First-principles data

1. amorphous Nb2O5 network, reaction Nb-O + H2S → Nb-SH + H-O of one molecule with one Nb-O bond, one 3.39 Å Nb–O bond, chosen for its low transition state, attacked Nb coordinated to 5 O, leaving O coordinated to 2 Nb, angles 113° and 134° to the bond, before the molecule is introduced: r2SCAN+rVV10 (remark: a learned potential made the glass) Bader charge on the attacked Nb atom 2.77 e, Bader charge of the leaving oxygen -1.08 e